Calculated properties

K2Nb2Si3O12 (space group C2/c, no. 15) by DFT (r2SCAN) -> mean atomic volume 14.0 A^3/atom
K2AgAuTe2 (space group P2/m, no. 10) by r2SCAN+rVV10 -> net magnetization 0.00 μB per atom